Within LAK on r2SCAN geometries, a Zn atom (bonded to 5 O; to 4 O without the defect; 2.77 Å from the defect) at interstitial H (charge +1; as a hydroxyl; nearest metals Ga at 2.4 Å, In at 2.6 Å, Zn at 2.8 Å, Ga at 3.2 Å and Zn at 3.3 Å) in underdense amorphous InGaZnO4 of density 4.75 g/cm³ (remark: such values missed their lab check; a learned potential made the glass) is found to have a ⁶⁷Zn quadrupolar coupling constant C_Q of 43.9 MHz.